{"formula": "TiSi₂ (Strukturbericht C54), (011) twin boundary, Ni on Si site", "case": "solute coverage of one atom per 1.13 nm², a < b < c setting", "xc": "r2SCAN", "remark": "not checked against measurements", "ΔE_seg for the lowest-energy segregation site, bulk TiSi₂ substitutional reference (negative = attractive) [eV]": -0.55}